Q: What does one-shot HSE06 on r2SCAN+rVV10 orbitals and geometries give for a free-standing (100) slab of polar orthorhombic (Pca21) ZrO2 with 6 cation layers (polar axis c, 1×2 cell, bare, doped with 1 Zn for Zr and 1 O vacancy per 51 Å² cell, dopants in the second cation layer) (remark: the same calculation in r2SCAN+rVV10 missed its lab check; the doped film is only metastable with the dopants in the middle; includes a rearrangement of a face with the dopants in the middle)?
A: The E_seg (vs. film center, < 0 favorable) is -0.758 eV per Zn.